{"compound": "Cs2Cu2TiSe4", "space_group": "P42/mcm", "method": "r2SCAN", "magnetic moment per atom [μB/atom]": 0.00}
{"compound": "monoclinic Cl6ErLu", "space_group": "C2/c, monoclinic", "method": "r2SCAN+rVV10", "remark": "4f moments left out", "magnetic moment per atom [μB/atom]": 0.00}
{"compound": "rhombohedral N2PaRa", "space_group": "R-3m, rhombohedral", "method": "r2SCAN", "magnetic moment per atom [μB/atom]": 0.00}
{"compound": "KSc4Ru2Te", "space_group": "Cmcm", "method": "PBE", "magnetic moment per atom [μB/atom]": 0.00}
{"compound": "trigonal B3W", "space_group": "P-3m1, trigonal", "method": "r2SCAN", "magnetic moment per atom [μB/atom]": 0.00}
{"compound": "hexagonal IrSnTb", "space_group": "P-62m, hexagonal", "method": "r2SCAN", "remark": "4f moments left out", "magnetic moment per atom [μB/atom]": 0.00}
{"compound": "tetragonal GeRh3Zn2", "space_group": "P4/nmm, tetragonal", "method": "r2SCAN", "magnetic moment per atom [μB/atom]": 0.00}
{"compound": "LaNi4Ag", "space_group": "F-43m", "method": "r2SCAN", "magnetic moment per atom [μB/atom]": 0.25}
{"compound": "triclinic Cs4GeO4", "space_group": "P-1, triclinic", "method": "r2SCAN", "magnetic moment per atom [μB/atom]": 0.00}
{"compound": "tetragonal BiTa6", "space_group": "P4/nmm, tetragonal", "method": "r2SCAN+rVV10", "magnetic moment per atom [μB/atom]": 0.00}
{"compound": "AgGeSb2Te5", "space_group": "P3m1", "method": "r2SCAN+rVV10", "magnetic moment per atom [μB/atom]": 0.00}
{"compound": "monoclinic F4LiNi", "space_group": "C2/m, monoclinic", "method": "r2SCAN+U", "magnetic moment per atom [μB/atom]": 0.00}
{"compound": "trigonal AsInO6Si", "space_group": "P312, trigonal", "method": "r2SCAN", "magnetic moment per atom [μB/atom]": 0.00}
{"compound": "hexagonal Ba2Cu12La5", "space_group": "P6/mmm, hexagonal", "method": "r2SCAN", "magnetic moment per atom [μB/atom]": 0.00}
{"compound": "rhombohedral Li2P2Sr3", "space_group": "R-3m, rhombohedral", "method": "BEEF-vdW", "magnetic moment per atom [μB/atom]": 0.00}
{"compound": "hexagonal B2MgNi3", "space_group": "P6222, hexagonal", "method": "r2SCAN", "magnetic moment per atom [μB/atom]": 0.00}
{"compound": "rhombohedral AlBa2O6Sb", "space_group": "R-3m, rhombohedral", "method": "r2SCAN", "magnetic moment per atom [μB/atom]": 0.00}
{"compound": "orthorhombic F6SnSr2", "space_group": "Cmcm, orthorhombic", "method": "r2SCAN+rVV10", "magnetic moment per atom [μB/atom]": 0.00}
{"compound": "tetragonal AuN4Zr6", "space_group": "I4/mmm, tetragonal", "method": "r2SCAN", "magnetic moment per atom [μB/atom]": 0.00}
{"compound": "orthorhombic AsNiP", "space_group": "Pmn21, orthorhombic", "method": "r2SCAN", "magnetic moment per atom [μB/atom]": 0.00}
{"compound": "cubic AlHSc3", "space_group": "Pm-3m, cubic", "method": "r2SCAN+rVV10", "magnetic moment per atom [μB/atom]": 0.49}
{"compound": "cubic BaIr", "space_group": "Pm-3m, cubic", "method": "PBE", "magnetic moment per atom [μB/atom]": 0.00}
{"compound": "monoclinic F7NiTl", "space_group": "P21, monoclinic", "method": "r2SCAN+U", "magnetic moment per atom [μB/atom]": 0.00}
{"compound": "monoclinic HKSSi", "space_group": "P21/m, monoclinic", "method": "r2SCAN+rVV10", "magnetic moment per atom [μB/atom]": 0.00}